DFT results

We ran hybrid DFT (HSE06) on CuTaZrHf (I4/mmm) and found that its incompressibility is 133 GPa.

When Sn6Se5Te (C2/m) is calculated with PET-OMAD-S (machine-learned potential), the incompressibility is 49 GPa.